Calculated properties

Within PBEsol, vacancy-assisted diffusion of substitutional Nb on Ni sites in nickel (space group Fm3̄m) (path: the lowest for long-range travel) (remark: the same calculation in RPBE missed its lab check) is found to have a migration volume ΔVm = ∂Em/∂P of 1.9 Å^3, a minimum ∂Em/∂ε_biax over orientations, (111) plane, tensile strain positive of -51 meV/%, a rate of change of the diffusion barrier with equibiaxial tensile strain in the (111) plane, highest value over orientations of -25 meV/%, a lower limit over orientations of the slope of hopping barrier versus tensile strain, uniaxial loading along [100] of -94 meV/% and a maximum strain derivative of the migration barrier over orientations, uniaxial stress along [100] (tensile strain positive) of 54 meV/%.

The reaction OH* + NH3 → NH2* + H2O (surface group's replacement) on hydroxylated rutile SnO2(110), with 4.7 terminal OH and 4.7 bridging OH per nm² (1.29 nm² cell) was studied in r2SCAN+rVV10 (remark: sensitive to the slab's thickness), where its net Bader charge of the reacting Sn atom at the saddle point equals 2.55 e, its net Bader charge of the reacting O atom at the saddle point equals -1.29 e, its net Bader charge of the reacting N atom at the saddle point equals -1.27 e and its net Bader charge of the reacting H atom at the saddle point equals 0.61 e.

aqueous acid attack by H₃O⁺ on cluster-modeled HfO₂ (HfF₃-OHf(OH)₃) with hydrolytic Hf-O bond rupture (microsolvated by 3 additional H2O, c(etchant) = 1 mol/L, bond hydrolysis) was studied in ωB97M-V/SMD//B3LYP-D4 (remark: this method missed its lab check; the change with temperature is unreliable; the metal has fewer neighbors than in many solids, so may react far more easily than its film; the metal may hold too few waters; ωB97M-V's barriers on metals are below measured ones; forms with a further bridge, which can be much lower, were left out), where its activation free energy at 80 °C (largest rise from the reactants or any earlier minimum) equals 72.5 kJ/mol, its log10 of the pseudo-first-order Eyring rate constant per bond in s⁻¹ at 80 °C and 1 mol/L etchant equals 2.1, its activation free energy at 160 °C (largest rise from the reactants or any earlier minimum) equals 73.2 kJ/mol and its log10 of the pseudo-first-order Eyring rate constant per bond in s⁻¹ at 160 °C and 1 mol/L etchant equals 4.1.

An O atom (bonded to 1 In, 1 Ga and 1 Zn; 3.21 Å from the defect) at interstitial H (charge -1; as a hydroxyl; nearest metals In at 2.3 Å, Zn at 2.3 Å, Zn at 2.6 Å, In at 2.7 Å and In at 2.8 Å) in amorphous In-Ga-Zn-O (In:Ga:Zn = 3:1:1) was studied in r2SCAN (remark: such values missed their lab check; a learned potential made the glass; it may ionize in a larger cell; metals trap two of the electrons, and in HSE06 such forms are almost never as stable as charge +1), where its C_Q(¹⁷O) equals 4.97 MHz and its asymmetry parameter η of the electric field gradient tensor equals 0.79.

Within r2SCAN+rVV10, an unsupported 6-cation-layer (001) slab cleaved from ferroelectric o-Hf₀.₅Zr₀.₅O₂ (Pca21) (polar axis ∥ c, Hf–Zr alternating planes, 1×2 cell, 2(OH⁻ on +P face + H⁺ on −P face), 2 La on Hf and 1 V_O per 53 Å² cell, dopants away from both surfaces in the middle layers) (remark: not checked against measurements) is found to have a mean doping-induced bond-vector change in cation layer 1 from the positive polar face of 0.04 Å, a mean doping-induced bond-vector change in cation layer 2 from the positive polar face of 0.06 Å, a mean doping-induced bond-vector change in cation layer 3 from the positive polar face of 0.21 Å, a mean doping-induced bond-vector change in cation layer 4 from the positive polar face of 0.45 Å, a mean doping-induced bond-vector change in cation layer 5 from the positive polar face of 0.53 Å and a mean doping-induced bond-vector change in cation layer 6 from the positive polar face of 0.49 Å.

A Zn atom (neighbours O at 1.91, 1.93, 1.99 and 2.05 Å; nearest metal Zn at 2.97 Å; 2.57 Å from the defect) at interstitial H (charge +1; as a hydroxyl; nearest metals Ga at 2.4 Å, Ga at 2.6 Å, Zn at 2.6 Å, Ga at 2.6 Å and Zn at 3.2 Å) in Ga-Zn-O in the amorphous phase (Ga:Zn at. ratio 2:1) was studied in LAK ΔSCF on r2SCAN geometries (remark: not checked against measurements; a learned potential made the glass; without the cell's charged background, about 0.2 eV higher per unit of positive charge), where its core-electron binding energy shift ΔCEBE of Zn 2p from the Zn mean in the defect-free film equals -0.20 eV.

Within HSE06-D3(BJ)//r2SCAN+rVV10 with a CCSD(T) cluster correction, the etch step (*N)2(*NH)TiF + HF(g) → (*N)2TiF2···*NH2 (HF adding across the Ti-N back bond (to *NH); Ti in place of the reacting Si atom) on β-Si₃N₄(0001) with a mixed termination of 6.0 NH₂ nm⁻² and 6.0 NH nm⁻² (1.50 nm² slab model) (remark: r2SCAN+rVV10 missed its lab check on barriers) is found to have an activation barrier relative to the adsorbed reactants of 0.74 eV, a relative TS energy (separated reactants = 0) of 0.06 eV and an activation energy of the reverse reaction of 0.90 eV.

Bi diffusion in bulk fcc Rh was studied in r2SCAN (remark: this method missed its lab check), where its Bi–V pair migration energy (Rh sites) equals 1.98 eV.

Within TASK on r2SCAN geometries, Zn₂SnO₄ (P₄₁₂₂) with 6.25% Ti substitution for Zn (1.5×10²¹ cm⁻³) (periodically repeated neutral dopants, site with 6 O neighbors and point symmetry 2, r2SCAN lattice constants of the pristine host, no SOC) (remark: not checked against measurements; the mass is rough, as the band is strongly mixed) is found to have a ratio of doped to pristine band group velocity at the Fermi level, with supercell folding corrected for of 0.87.

a cluster of 6 indium atoms on an octahedrally coordinated (1T) SnS₂ monolayer (prior to any reaction with the substrate) was studied in rev-vdW-DF2 (remark: the same calculation in r2SCAN+rVV10 missed its lab check; a larger cell may hold a lower, longer shape; rests on an intact structure that is metastable against reacting with the surface), where its E(heaped or upright) − E(flat-lying) equals 0.67 eV.

An oxygen divacancy (v_O–v_O) in θ-aluminum oxide (space group C2/m) (charge +1, spin 1/2, on the O site with 3 Al at a mean 1.83 Å and the O site with 3 Al at a mean 1.79 Å, about C1 symmetry, nucleus: Al with 3 O at 1.77 to 1.82 Å, 2.62 Å from the atom with the most spin) was studied in PBEsol on HSE06 geometries (remark: this charge is never the stable one; the isotropic part lacks core polarization), where its isotropic hyperfine parameter a for ²⁷Al equals 132 MHz and its ²⁷Al dipolar hyperfine coupling b (A∥ = a_iso + 2b) equals 7.60 MHz.

An N atom (in NH2; bonded to 2 H, and to Ti of the surface) of the adsorbed product of the step NH3 → NH2* + H* (NH3 dissociates at a bond to H) on clean TiN(100) surface (adsorbed at an areal density of 0.86/nm²) was studied in PBEsol ΔSCF on r2SCAN+rVV10 geometries (remark: its lab check passed, but had no case like this; the program warned about the relaxation's electronic state; the product may have lower forms), where its N 1s core-level binding energy (CLBE, Fermi-level reference, aligned to one measured peak) equals 397.35 eV and its nitrogen 1s core-electron binding energy shift (ΔCEBE) from the same level in the substrate equals -0.08 eV.

Within rev-vdW-DF2, C out-diffusion at the Al-terminated (110) face of γ-TiAl (indices of the four-atom cell, 1.5 C atoms/nm², from its most stable site 2.15 to 5 Å deep to that up to 2.15 Å deep) (remark: not checked against measurements; a whole plane shifted sideways, so it may depend on the slab's size) is found to have an overall ΔE‡ (no ZPE correction) of 2.30 eV, a zero-point vibrational energy (ZPVE) correction to the barrier height of -0.04 eV and a kinetic prefactor (300 °C) of 1.1e+13 s⁻¹.

Within r2SCAN, S on the N site paired with Sc on the Ga site (S_N–Sc_Ga) in alpha-gallium(III) nitride (q = +1) (remark: such values missed their lab check) is found to have an average change in nitrogen 1s binding energy from its perfect-crystal value for 3 atoms 2.4 Å from the defect center (initial-state approximation) of -0.18 eV, an average change in nitrogen 1s binding energy from its perfect-crystal value for 4 atoms 3.5 Å from the defect center (initial-state approximation) of 0.41 eV and a N 1s binding energy shift relative to defect-free bulk in the initial-state approximation (single atom 3.7 Å from the defect centre) of 0.84 eV.

The band of the Hf-O stretch of OH bonded to Hf (mixed with the bend of OH bonded to Hf; the 2nd highest in wavenumber of 3 such; one mode per cell) at the reacting site before the step Hf-O-H* + SiH(NMe2)3 → Hf-O-SiH(NMe2)2* + HNMe2 (earlier: HfCl4 binds at O-H and loses Cl as HCl, then H2O replaces the grafted group's Cl with OH, releasing HCl (three times)) on SiO₂(101) (α-cristobalite, 4.9 single silanols/nm²) (A_cell = 1.6 nm²) was studied in PBEsol (remark: not checked against measurements; less sure, as it couples to atoms that were held; rough, from few k-points), where its absolute IR intensity A per cell (E ∥ surface, both directions summed) equals 52 km/mol.

isolated Pb atom on defective free-standing ML 1H-MoTe₂ (one V_Te, upper Te sublayer) (at the energy maximum along the penetration reaction coordinate) was studied in r2SCAN+rVV10, where its height above the mid-plane of the sheet equals -1.84 Å, its Pb Bader charge equals 0.23 e, its Hirshfeld atomic spin moment, Pb equals 0.00 μB, its M_tot equals 0.0 μB, its minimum Pb–Te separation equals 2.66 Å and its minimum Pb–Mo separation equals 2.91 Å.

Within PBEsol on HSE06 geometries, Fe on the Y site (Fe_Y) in cubic yttria (space group Ia3̄) (charge -2, spin 3/2, on the Y site with 6 O at a mean 2.28 Å, about C1 symmetry, nucleus: Y with 6 O at 2.25 to 2.36 Å, 3.2 Å from the atom with the most spin, mean of 2 alike) is found to have an atomic spin population (Voronoi partitioning) of -0.044 electrons.

Sr on Hf's site next to interstitial H in HfZrO4 (space group Pc) (polar orthorhombic phase, Hf and Zr in alternate (001) planes, charge -1, atom: O with 1 Zr at 1.99 Å, 1 Hf at 2.02 Å and 1 Sr at 2.26 Å, 2.3 Å from the defect) was studied in HSE06 ΔSCF on r2SCAN geometries (remark: such values missed their lab check), where its O 1s binding energy shift with respect to the corresponding site in the pristine bulk equals -0.66 eV and its ΔEB(O 1s) relative to the perfect-crystal O site average equals -0.90 eV.

holmium-doped HfO₂, antipolar orthorhombic phase (Pbca), 12.5% of cation sites doped, 3.12% of oxygen sites vacant as compensation (zero stress, one Hf₂₈Ho₄O₆₂ special quasirandom structure (SQS)) was studied in LDA (remark: not checked against measurements), where its energy relative to the polar orthorhombic Pca2_1 phase equals -2.8 meV per formula unit.

a zero-bias junction of FE HfO₂(001) (Pca2_1) with Mo-terminated MoN(0001) on both sides (8 cation monolayers, single-domain state, abrupt contacts to NiAs-type MoN strained onto the film, P defined relative to centrosymmetric cubic fluorite) was studied in spin-polarized r2SCAN+rVV10 on geometries relaxed without spin (remark: the same calculation in r2SCAN+rVV10 missed its lab check; the electrode is strained by up to 5.7%; includes any change in the interface's bonding), where its switching-induced shift of the electron injection barrier (P away from minus toward the electrode) equals -0.66 eV.

bond cleavage in HCOOH* to yield COOH* and H* on Mo(110) with an acetylacetonate adlayer of 2.3 ligands nm⁻² (1.75 nm² cell, acac: acetylacetonate) was studied in harmonic transition-state theory on RPBE//rev-vdW-DF2 (remark: the layer has a lower arrangement that the search missed; the saddle is mainly another motion than the bond's breaking; the reactant is unbound in this method, so this means little), where its log10(kf/s⁻¹) at 200 °C equals 13.0, its log10(kf/s⁻¹) at 300 °C equals 13.1 and its log10(kf/s⁻¹) at 400 °C equals 13.1.

a shorted capacitor of wurtzite Al0.67Sc0.33N (0001) between Mo(110) electrodes (8 cation planes thick, ordered alloy with zigzag chains of the rarer cation, bcc Mo strained to fit the film, abrupt single-domain model, with Hf in place of all the outermost cations at its top interface, at the top electrode) was studied in RPBE on r2SCAN+rVV10 geometries (remark: the same calculation in r2SCAN+rVV10 missed its lab check; includes any change in the interface's bonding), where its switching-induced shift of the electron injection barrier (P away from minus toward the electrode) equals -0.03 eV.

Within ωB97X-D3(BJ), the gas-phase ligand-exchange reaction Pt(CH₂CHCH₂)₂ + BH₃ → PtH(CH₂CHCH₂) + BH₂CH₂CHCH₂ is found to have an entropy change at 298 K and 1 bar from the separated reactants to the singlet activated complex of step 1 of 2 of -141.9 J/(mol K) and a vibrational zero-point term in H(TS) − H(separated reactants) for elementary step 1 of 2 along the singlet route of 9.0 kJ/mol.

Within rev-vdW-DF2, the AlF adlayer on the Al-terminated NiAl(100) surface (lateral cell area: 1.0 nm²) (remark: lies above a mixture of thinner and denser layers in rev-vdW-DF2) is found to have an eΦ at an adsorbate coverage of 6.0 per nm² of 4.55 eV and an adsorbate Bader charge, averaged over the adlayer, at 6.0 adsorbates/nm² of -0.05 e.

An In atom (neighbours O at 2.10, 2.16, 2.21 and 2.24 Å; H at 2.16 Å; nearest metal Zn at 2.79 Å; 1.94 Å from the defect) with the most spin in its sphere at an O vacancy holding one H (charge 0; as H on metal; the missing O was bonded to 3 In and 1 Zn; nearest metals Zn at 1.8 Å, In at 1.9 Å, In at 2.3 Å, In at 2.3 Å and Ga at 3.5 Å) in am-InGaZnO₄ was studied in r2SCAN (remark: not checked against measurements; a learned potential made the glass; it may ionize in a larger cell; this method's Ga and In couplings were 30 to 70% too small in two measured radicals; the isotropic part lacks core polarization; this form is never the stable one in HSE06), where its isotropic ¹¹⁵In HFCC equals 4009 MHz, its principal hyperfine parameter Aii of ¹¹⁵In (smallest in magnitude) equals 3939 MHz, its middle eigenvalue of the In-115 hyperfine matrix (ordered by magnitude) equals 3942 MHz and its largest-magnitude principal value of the ¹¹⁵In hyperfine tensor equals 4145 MHz.

Interstitial Au in wurtzite AlN (space group P63mc) (charge +1, no free-carrier scattering, 1e20 defects/cm³) was studied in r2SCAN + T-matrix and Boltzmann transport (remark: this method missed its lab check on dopants that give free carriers; the defect's scattering is probably a little low; rough, as an atom is too loosely held to be harmonic), where its average phonon-defect relaxation rate 1/τ at 2 THz, force-constant change only equals 1.0 ns⁻¹, its average phonon-defect relaxation rate 1/τ at 3 THz, force-constant change only equals 9.6 ns⁻¹, its average phonon-defect relaxation rate 1/τ at 4 THz, force-constant change only equals 96 ns⁻¹, its average phonon-defect relaxation rate 1/τ at 6 THz, force-constant change only equals 140 ns⁻¹, its average phonon-defect relaxation rate 1/τ at 8 THz, force-constant change only equals 160 ns⁻¹ and its average phonon-defect relaxation rate 1/τ at 12 THz, force-constant change only equals 210 ns⁻¹.

the reaction CH3CH2OH* → CH3CH2O* + H* on Ir(111) precovered with 1.9 hfac per nm² (1.61 nm² cell, hfac: hexafluoroacetylacetonate) was studied in rev-vdW-DF2, where its oxygen-hydrogen distance in the activated complex (bond being broken) equals 1.47 Å, its imaginary frequency of the transition state (magnitude, rigid slab) equals 907 cm⁻¹, its q_Bader(ads) at the TS equals -0.11 e and its zero-point energy correction to the forward activation energy equals -0.21 eV.

a regular Si-Si bond with added OH near the interface of nitrided SiO2 on Si(001) (1.2 Å from interface 1 on the Si side) was studied in r2SCAN (remark: one site in one model; shallow levels aren't counted; a lower structure may be missing), where its most stable charge state over the full Si bandgap equals 1 e.

the gas-phase ligand-exchange reaction BH₂Br + SiH₄ → BH₃ + SiH₃Br was studied in ωB97X-D3(BJ), where its distance between the newly bonded B and H atoms in the first product equals 1.20 Å, its MBO of the newly formed B–H bond in product 1 equals 0.98, its Hirshfeld partial charge on the B atom of the first product equals 0.18 e, its d(Si–Br) of the new bond in the second product equals 2.21 Å, its Mayer bond index for the Si-Br bond formed in the second product equals 1.13 and its Hirshfeld charge at the Si center of the second product equals 0.31 e.

Within r2SCAN, Cl on the O site paired with a missing O atom (Cl_O–v_O) in m-zirconium dioxide (O site (3 × Zr, 2.05–2.16 Å), q = -1) is found to have a Bader charge of one Zr atom 3.0 Å from the defect center of 2.60 e, an O Bader charge (mean of 2 atoms, 3.1 Å from defect centre) of -1.37 e, an O Bader charge (mean of 2 atoms, 3.4 Å from defect centre) of -1.31 e, a Bader charge of one O atom 3.6 Å from the defect center of -1.37 e, a Bader charge of one Zr atom 3.6 Å from the defect center of 2.58 e and a Bader charge of one O atom 3.8 Å from the defect center of -1.31 e.

gaseous Ru(C2Me2)(CO)4 (name: (2-butyne)tetracarbonylruthenium) was studied in binary-encounter-Bethe (BEB) theory on G0W0 levels//ωB97X-D3(BJ) (remark: not checked against measurements), where its maximum total electron ionization cross section σ_max equals 28.8 Å² and its energy of the electron-impact ionisation cross-section maximum equals 81 eV.

O interstitial near the amorphous HfO₂/amorphous In₃GaZn₂O₈ interface (interface 2, 4.3 Å inside the a-In₃GaZn₂O₈, the +2 charge state binding to 2 In and 2 Zn, the -2 state to 3 In and 1 Zn) was studied in HSE06 (remark: one site in one model; the defect moves or rebonds away from this site; its depth differs with its charge; this method missed its lab check), where its A_iso(17O) of the atom with the highest spin population, q = +2 equals -45.9 MHz.